Computed values

scalar-relativistic r2SCAN gives a free pair of neutral potassium and germanium atoms (lowest electronic state found, classical scattering, repulsive part of the potential, vs. center-of-mass energy) (remark: not checked against measurements) a transport cross section at 100 eV of 3.81 Å², a transport cross section at 300 eV of 2.18 Å², a transport cross section at 1000 eV of 1.08 Å² and a transport cross section at 3000 eV of 0.530 Å².
RPBE + harmonic transition-state theory on rescaled r2SCAN geometries and vibrations gives Sᵢ diffusion in W (tungsten) [Im3̄m] (p(H₂S) = p(H₂) = 1 bar, assuming a dilute solution and no compound formation) (remark: not checked against measurements; the barrier differs much at the rougher settings that chose the path) a log₁₀ of the permeability Φ (atoms m⁻¹ s⁻¹) at 100 °C of -66.5, a log₁₀ of the permeability Φ (atoms m⁻¹ s⁻¹) at 400 °C of -28.3 and a log₁₀ of the permeability Φ (atoms m⁻¹ s⁻¹) at 800 °C of -10.5.
r2SCAN + T-matrix and Boltzmann transport gives Mg on Ga's site in zinc-blende GaP [F-43m] (charge -1, no free-carrier scattering, 1e20 defects/cm³) (remark: this method missed its lab check on dopants that give free carriers) a LTC at 300 K with the defect modelled solely by its mass difference ΔM of 76.9 W/(m·K).
rev-vdW-DF2 predicts that adsorbed Al(CH₃)Cl₂ on Al-terminated θ-CuAl₂(001) (remark: this method missed its lab check) has an adsorption energy (negative values indicate binding) of -1.64 eV and a formation energy relative to Al(s), CH₄(g), HCl(g) and H₂(g) of -3.17 eV.
ωB97X-D3(BJ) gives gaseous InBr2⁻ (singlet, anion of: indium dibromide) a zero-point energy E_ZP of 0.025 eV.
transition-state theory on r2SCAN+rVV10 gives the reaction Si-O + H2O → Si-OH + H-O of one molecule with one Si-O bond in glassy ZrSiO₄ (at one 1.67 Å bond chosen for a low-energy saddle point, where the Si under attack has 4 O neighbours and the leaving O has 1 Si and 2 Zr, its other bonds lying at 98° and 105° to this one) (remark: not checked against measurements; a learned potential made the glass; other bonds change too; the search is unsure in glasses with a metal; rough, as the saddle's unstable mode wasn't resolved; no tunnelling or back reaction) a log10 of the number of reactions per bond per second at 400 °C when equilibrated with the gas at 1 bar of 4.5 and a log10 of the number of reactions per bond per second at 900 °C when equilibrated with the gas at 1 bar of 4.6.
ωB97M-V//r2SCAN+rVV10 predicts that the reaction N-H* + Mo(NtBu)2(NMe2)2 → N-Mo(NtBu)2(NMe2)* + HNMe2 (Mo(NtBu)2(NMe2)2 = bis(tert-butylimido)bis(dimethylamido)molybdenum) at a full inhibitor layer of acetic acid (bound by AcOH + NH2* → C2H3O2* + NH3; 4.3 per nm²) on amorphous Si3N4 with 4.3 NH2 and 4.3 NH per nm² (1.16 nm² cell) (remark: not checked against measurements; an unconfirmed saddle; crowded by its periodic images; its edge-sharing tetrahedra may be unusually reactive; one patch of a glass that a learned potential made; the slab has a lower form) has a barrier height measured from the adsorbed state of 2.05 eV.
r2SCAN + a Boltzmann size-effect model predicts that hcp ruthenium metal [P6₃/mmc] ((112̄0) single crystal, in-plane transport perpendicular to [0001], fully diffuse surface scattering (p = 0)) (remark: not checked against measurements) has a line resistivity at 295 K (5 nm CD, aspect ratio 1) of 17.2 μΩ cm, a line resistivity at 295 K (10 nm CD, aspect ratio 1) of 12.0 μΩ cm and a line resistivity at 295 K (20 nm CD, aspect ratio 1) of 9.38 μΩ cm.
r2SCAN predicts that an O atom (bonded to 3 In and 1 Zn at 1.98 to 2.24 Å) in amorphous InGaZnO_x (In/Ga/Zn molar ratio 3/1/2) (undefected host, quenched structure no. 2) (remark: such values missed their lab check; a learned potential made the glass) has an oxygen-17 quadrupolar coupling C_Q of 2.34 MHz and a quadrupolar asymmetry parameter η_Q of 0.37.
r2SCAN ΔSCF predicts that aluminum replacing gallium adjacent to a gallium interstitial in beta-gallia [C2/m] (charge +3, on the Ga site with 4 O at 1.84 to 1.87 Å, atom: O with 1 Al at 1.84 Å and 3 Ga at 1.85 to 2.16 Å, 1.7 Å from the defect) (remark: such values missed their lab check) has an O 1s XPS chemical shift vs. the equivalent site in the defect-free crystal of 1.69 eV, an O 1s core-level binding energy shift relative to the average over O sites in the perfect crystal of 1.79 eV, an initial-state contribution to the O 1s core-level shift relative to the same site in the perfect crystal of 1.53 eV and a final-state relaxation contribution to the O 1s BE shift from the perfect-lattice value at the same site of 0.16 eV.
ωB97M-V//PBE0-D3(BJ) gives gaseous MnF3 a ground-state spin multiplicity (2S+1) of 5.
r2SCAN with HSE06 band edges gives tantalum replacing yttrium in YAG (yttrium aluminum garnet) [Ia3̄d] (under the most favourable growth conditions for the dopant, Δμ_Ta = 0 eV and Δμ_Y = -3.3 eV relative to the elemental phases) (remark: not checked against measurements) a formation energy at the VBM for charge state +2 of -6.33 eV, a formation energy at the VBM for charge state +1 of -2.76 eV, a formation energy at the VBM for charge state 0 of 2.22 eV, a formation energy at the VBM for charge state -1 of 8.30 eV and a formation energy with the Fermi level at midgap of -0.07 eV.
HSE06 + Boltzmann transport with a constant mean free path gives Lu₄PdGa₁₂ [Im3̄m] (after r2SCAN structural relaxation) (remark: the same calculation in r2SCAN missed its lab check) an ordinary R_H (295 K, B → 0) of 1.26 ×10⁻¹⁰ m³/C.
rev-vdW-DF2 predicts that gaseous Ga2(C2H7N2)2H4 (C2H7N2 has SMILES CN(C)[NH-]) (from the crystal with space group Cc, 2 formula units per primitive cell) has a total dipole moment of 0.00 D, a lowest harmonic frequency of 20 cm-1 and an average Ga-N bond distance of 2.034 Å.
HSE06 on r2SCAN geometries gives an In atom (bonded to 5 O; 3.52 Å from the defect) at interstitial H (charge +1; as a hydroxyl; nearest metals Zn at 2.2 Å, Zn at 2.5 Å, In at 2.6 Å, In at 2.7 Å and Ga at 2.9 Å) in amorphous In-Ga-Zn oxide (In:Ga:Zn = 5:1:6) (remark: such values missed their lab check, which had only other elements; a learned potential made the glass) a ¹¹⁵In quadrupolar coupling constant C_Q of 207 MHz.
r2SCAN+rVV10 predicts that a single Ru adatom on Ti-substituted Mo(110) (Ti in 1/4 of the top layer) (remark: the added element's arrangement is assumed) has a shortest adatom–Ti bond length at the saddle point of the hop with the lowest activation energy of 2.26 Å, a height above the topmost atom of the clean surface at the saddle point of the lowest-barrier hop of 1.71 Å, a Bader charge at the saddle point for the most favorable hop of -0.72 e and a Hirshfeld spin moment (absolute value) of the diffusing adatom at the top of the lowest hopping barrier of 0.00 μB.
B2GP-PLYP-D3(BJ)//ωB97X-D3(BJ) gives the gas-phase dissociative electron attachment e⁻ + Sr(OH)2 → Sr(OH) + OH⁻ (remark: not checked against measurements) a 0 K thermochemical threshold energy of 2.67 eV.
PBE0-D3(BJ) gives the gas-phase reaction BiEt3 + H2O → BiEt2(OH) + C2H6 an imaginary frequency of the transition state (absolute value) of 1454 cm-1, an O-H distance of the breaking bond at the TS of 1.287 Å, a Bi-C distance of the breaking bond at the TS of 2.711 Å, a length of the incipient C-H bond at the first-order saddle point of 1.335 Å and a length of the incipient Bi-O bond at the first-order saddle point of 2.425 Å.
ωB97M-V//ωB97X-D3(BJ) predicts that dissociative electron ionisation of an isolated AlH₂(OSiH₃) molecule giving neutral AlH(OSiH₃), H⁺ and 2 outgoing electrons (remark: not checked against measurements) has a 0 K thermochemical threshold energy of 17.10 eV.
binary-encounter-Bethe (BEB) theory on Hartree-Fock orbitals with an ωB97M-V threshold gives gaseous GeH(vinyl) (name: hydrido(vinyl)germanium) (remark: not checked against measurements) a 10 eV total electron ionisation (EI) cross-section of 0.349 Å², a 12 eV total electron ionisation (EI) cross-section of 1.14 Å², a 15 eV total electron ionisation (EI) cross-section of 2.52 Å², a 20 eV total electron ionisation (EI) cross-section of 4.59 Å², a 30 eV total electron ionisation (EI) cross-section of 7.32 Å² and a 50 eV total electron ionisation (EI) cross-section of 9.11 Å².
r2SCAN-D4//PBE0-D3(BJ) predicts that the gas-phase reaction Li(acnac) → Li + acnac (acnac: 4-methylamino-3-penten-2-onato) (remark: not checked against measurements) has a bond dissociation enthalpy, ΔH_298 of 417.9 kJ/mol.
r2SCAN gives an O atom (neighbours Ga at 1.80 Å (which has 4 O), Zn at 1.92 Å (4 O), In at 2.09 Å (6 O)) in amorphous InGaZnO4 (cooled at 3 K/ps) (defect-free, quenched sample 2) (remark: not checked against measurements; a learned potential made the glass) an initial-state chemical shift of the O 1s binding energy from its mean in the defect-free film of -0.30 eV.
HSE06-D3(BJ)//r2SCAN+rVV10 gives the reaction C3H8(g) → CH(CH3)2* + H* (dissociative adsorption; CH(CH3)2 goes to the Si atom and H to the C atom) at an atom of a step's edge and a top atom bonded to it (bare Si and bare C) on otherwise hydrogen-covered (0001̄) face of 4H-SiC with bilayer steps (2.62 nm² slab cell) (remark: r2SCAN+rVV10 missed its lab check on barriers) a ΔE‡ (from the adsorbed state) of 1.55 eV, an E_TS − E(separated reactants) of 1.09 eV, a reverse activation energy of 3.47 eV and an energetic span of the reaction path (largest rise from any state to a later one) of 1.55 eV.
HSE06-D3(BJ)//r2SCAN+rVV10 with a ωB97M-V cluster correction gives the etch step (*O)(*Si)(*SiH)SiF + HF(g) + H2O(g) → (*O)(*SiH)SiF2 + *SiH + H2O(g) (HF breaking the Si-Si back bond, with H2O as the proton's relay; O inserted in one of its back bonds) on Si(100)-2×1 with the dangling bond of every dimer atom saturated by one H (periodic slab with a lateral area of 1.18 nm²) (remark: r2SCAN+rVV10 missed its lab check on barriers; a higher saddle may lie on the way; the saddle covers only a later part of the step; the saddle covers only part of the step) a transition-state energy relative to the adsorbed products of 2.10 eV.